Calculated properties

| Formula | Functional | Remark | Result |
|---|---|---|---|
| CrB-type NiB(010)/tetragonal MgF2(100) stack | r2SCAN+rVV10 | - | shortest distance across 2.15 Å; interface dipole 0.158 eV |
| monolayer TiS3 contacted by Re(0001) | r2SCAN+rVV10 with HSE06 band edges | the sheet didn't stay whole; this method failed a lab check: a barrier's change between two contacts, against spectra | electron barrier 0.0537 eV; hole barrier 1.06 eV |
| tetragonal CaO2(001)/orthorhombic Ag2GeO3(001) stack | r2SCAN+rVV10 with HSE06 band edges | - | valence offset (film less substrate) -0.725 eV; conduction offset (film less substrate) 3.15 eV |
| P6/mmm TaB2(0001) on Fddd RuGa2(001) | r2SCAN+rVV10 | - | shortest distance across 2.54 Å; interface dipole 0.571 eV |
| cubic LaAlO3(100)/cubic C(100) stack | r2SCAN+rVV10 | - | shortest distance across 1.33 Å |
| P6/mmm BaAg5(10-10) on Pnma IrGe(001) | r2SCAN+rVV10 | - | work of separation 2.12 J/m²; shortest distance across 2.46 Å; contact potential -1.95 eV |
| orthorhombic BaTiO3(010) contacted by cubic NiAl(110) | r2SCAN+rVV10 with HSE06 band edges | this method failed a lab check: a barrier's change between two metals on one substrate | electron barrier 0.128 eV; hole barrier 3.39 eV |
| trigonal Ge2As2Te5(0001) contacted by orthorhombic Cu2SnTe3(101) | r2SCAN+rVV10 with HSE06 band edges | this method failed a lab check: a barrier's change between two metals on one substrate | electron barrier 0.200 eV; hole barrier 0.252 eV |